r2SCAN+rVV10 gives the band of the symmetric N-H stretch of NH2 bonded to two Hf (3 modes per cell) at the reacting site before the step N-H* + HfCl4 → N-HfCl3* + HCl on aminated monoclinic HfO2(001), with 3.8 bridging NH2 and 3.8 bridging OH per nm² (1.1 nm² cell) (remark: not checked against measurements) an IR intensity per cell with the field normal to the surface of 4.4 km/mol.
rev-vdW-DF2 gives the band of the bend of SiH bonded to Ge and two Si (2 modes per cell) beside the reacting site before the step SiH2Cl2(g) → SiH2Cl* + Cl* (at two bonded surface atoms (bare Ge and bare Ge)) on otherwise H-covered Si(110) (1.3 nm² cell) (remark: not checked against measurements) an IR intensity per cell with the field normal to the surface of 2.0 km/mol.
r2SCAN+rVV10 gives the band of the symmetric Si-C stretch of CH3 bonded to Si (one mode per cell) at the reacting site before the step O-SiMe3* + ZnEt2 → O-ZnEt* + SiMe3Et (earlier: SiMe3(NMe2) binds at O-H and loses NMe2 as HNMe2) on surface-hydroxylated α-Al$_{2}$O$_{3}$(0001) with bridge-bonded OH at an areal density of 15.3 nm⁻² (1.4 nm² per periodic cell) (remark: not checked against measurements) an IR intensity per cell with the field normal to the surface of 8.6 km/mol.
rev-vdW-DF2 predicts that the band of the symmetric C-H stretch of CH2 bonded to C and N (2 modes per cell) at the reacting site before the step O-H* + O-SiH2(NEt2)* → (O)2SiH2* + HNEt2 (earlier: SiH2(NEt2)2 binds at O-H and loses NEt2 as HNEt2) on OH-terminated amorphous InGaZnO$_{4}$ (6.9 OH nm⁻²) (1.2 nm² per periodic cell) (remark: not checked against measurements; one small patch, and a learned potential made the glass) has an IR intensity per cell with the field normal to the surface of 27 km/mol.
GGA-PBEsol gives the band of the antisymmetric C-H stretch of CH3 bonded to N (the higher in wavenumber of 2 such; one mode per cell) at the reacting site before the step N-Hf(NH2)(NEtMe)2* + NH3 → N-Hf(NH2)2(NEtMe)* + HNEtMe (earlier: Hf(NEtMe)4 binds at N-H and loses NEtMe as HNEtMe, then NH3 replaces the grafted group's NEtMe with NH2, releasing HNEtMe) on (0001) surface of β-Si$_{3}$N$_{4}$ bearing 6.0 NH$_{2}$ and 6.0 NH per square nanometer (1.5 nm² per periodic cell) (remark: not checked against measurements) an IR intensity per cell with the field normal to the surface of 0.1 km/mol.
GGA-PBEsol gives the band of the umbrella of CH3 bonded to C (mixed with the bend of CH bonded to two C and Ru; C-C stretch of CH bonded to two C and Ru; 2 modes per cell) at the reacting site before the step O-Ru(EtCp)* + N2H4 → O-Ru(NHNH2)* + EtCpH (earlier: Ru(EtCp)(dmpd) binds at O-H and loses dmpd as Hdmpd; dmpd = 2,4-dimethylpentadienyl) on α-cristobalite SiO$_{2}$(101) surface with 4.9 single silanol groups per nm² (1.6 nm² per periodic cell) (remark: not checked against measurements; another conformer than in r2SCAN+rVV10) an IR intensity per cell with the field normal to the surface of 1.1 km/mol.
r2SCAN+rVV10 predicts that the band of the C-H stretch of CH bonded to two C and Mo (the lower in wavenumber of 2 such; one mode per cell) at the reacting site after the step aniline → NHPh* + H* (aniline dissociates at a bond to H) on Mo(110) (clean) (1.1 nm² per periodic cell) (remark: not checked against measurements; the product may have lower forms) has an IR intensity per cell with the field normal to the surface of 0.0 km/mol.
GGA-PBEsol gives the band of the S-H stretch of hydrogen-bonded SH2 bonded to Zn (the lower in wavenumber of 2 such; one mode per cell) at the reacting site before the step S-H* + HfCl4 → S-HfCl3* + HCl on zinc-blende ZnS(110), with one H2S for each top Zn, a third of them split into SH and H (1.2 nm² cell) (remark: not checked against measurements; rough, from few k-points) a per-cell infrared absorption intensity summed over x and y in the surface plane of 4900 km/mol.